## CrMnFe2O6 [P21/m]
r2SCAN results
magnetic moment: 0.10 μB/atom

## TiSiC2 [P63mc, hexagonal], [1-100], [0001] shear strain component = +3.38%
PET-OMat-S (machine-learned potential) results
energy relative to the unstrained cell: 2.354 meV/atom
shear stress: 1.853 GPa

## Ga2AlAs3 [Imm2, orthorhombic], biaxially strained by -1% in the (001) plane
PET-OMAD-S+D3(BJ) (machine-learned potential) results
volume: 21.9 Å³/atom

## ordered Sn0.5Ge0.5C7 [P-4m2, tetragonal], biaxially strained by -1% in the (001) plane
r2SCAN results
energy relative to the unstrained cell: 3.424 meV/atom
mean in-plane stress, positive in tension: -7.059 GPa

## Sb4S2TeSeI4 [Pm, monoclinic]
PBE+D4 results
volume: 31.2 Å³/atom

## HfNbCN [P21/m]
SevenNet-l3i5 (machine-learned potential) results
energy relative to the R3m order: -3.081 meV/atom

## ordered Ga0.5AlIn0.5O3 [R3, rhombohedral]
PBEsol+D3 results
calculated smallest direct gap: 3.377 eV

## KMgSb [P4/nmm, tetragonal], biaxially strained by -4.5% in the (110) plane
PBEsol results
electron effective mass: 0.28 m_e

## WSeS (tungsten sulfide selenide), atomically thin sheet, uniaxial Δa/a_0 = +2.25%, with a the shortest lattice vector
GFN1-xTB (tight binding) results
hole mass (harmonic mean over directions): 0.756 m_e
energy relative to the unstrained cell: 5.008 meV/atom
uniaxial stress, positive in tension: 2.284 N/m

## AuScO2 [P63/mmc], +1.5% biaxial strain in the (0001) plane
GLLB-SC results
electron effective mass: 0.72 m_e

## Ge2SbAlTe5 [P3m1, trigonal]
rev-vdW-DF2 results
volume: 28.4 Å³/atom

## Li2BiNbO6 [R3], +1% uniaxial strain along [0001]
LDA results
electron effective mass: 0.76 m_e

## SnHgS2 [R-3m, rhombohedral]
PBEsol results
density of states within about 0.2 eV of the Fermi level: 0.356 states/eV per atom
mean Fermi velocity: 6.026 10⁵ m/s

## CdAuAlSe4 [R3m]
PBE results
formation energy: -0.31 eV/atom

## AuMn [Pm-3m, cubic]
PBEsol results
remark: not the ground state
density of states within about 0.2 eV of the Fermi level: 0.638 states/eV per atom
mean Fermi velocity: 5.827 10⁵ m/s
spin polarisation near the Fermi level: -50.38 %
largest spin moment on one atom: 3.808 μB
lab value: AuMn (body-centred tetragonal, c/a < 1, P4/mmm): ordered moment = 4.2 μB (for Mn)

## ScAsSe2Te2 [P-6m2, hexagonal]
PBE+D3(BJ) results
formation energy: -0.50 eV/atom

## GeSiO4 [P-6m2], at 4 GPa
PBE0 results
calculated smallest direct gap: 7.264 eV

## Li2NbTaSe6 [R-3]
PBEsol results
density of states within about 0.2 eV of the Fermi level: 0.126 states/eV per atom

## InSc5N6 [Cm, monoclinic]
PBEsol results
electron effective mass: 0.52 m_e

## Co3Pd3Sn2 [R3m, rhombohedral]
LDA results
volume: 14.0 Å³/atom

## HAlO2, atomically thin sheet
revPBE results
electron effective mass: 0.55 m_e

## Sr2RuSnO6 [I4/m, tetragonal]
PBE results
formation energy: -1.96 eV/atom

## InGa2P2Sb [Imm2, orthorhombic]
PET-OMat-S (machine-learned potential) results
bulk modulus: 57 GPa

## InAlO3 [Cm, monoclinic]
PBEsol results
mean distance from the In site to its first shell of neighbours: 2.140 Å

## FeB-type HfSi [Pnma]
PBEsol results
formation energy: -0.90 eV/atom
lab value: formation enthalpy = -34 kcal/mol (298 K, listed as formation energy)

## epsilon-iron monosilicide, under uniaxial strain of +1.6% in the [001] direction
CHGNet 0.3.0 (machine-learned potential) results
volume: 11.0 Å³/atom

## Ti3Co3Ge2Si [P-62m, hexagonal], biaxially strained by +1% in the (0001) plane
PBEsol results
remark: doubtful: the average over energy may be far from the value at the Fermi level itself, and can even change the other way
density of states within about 0.2 eV of the Fermi level: 0.895 states/eV per atom

## LaCeRu2Sn2 [P-6m2]
PET-OMat-S (machine-learned potential) results
formation energy: -0.39 eV/atom

## MnCd3SeTe3 [Amm2, orthorhombic], under 4 GPa pressure
PBEsol results
largest spin moment on one atom: 4.065 μB

## Y3AlO6 [R3, rhombohedral], biaxially strained by +1.6% in the (0001) plane
HSE06@PBE results
calculated band gap: 6.11 eV

## NiCu5 [R-3m]
rev-vdW-DF2 results
remark: doubtful: it includes the strain energy of another functional's geometry
formation energy: 0.42 eV/atom

## Ti2VCN2 [P-3m1, trigonal]
PET-OMat-S (machine-learned potential) results
formation energy: -1.24 eV/atom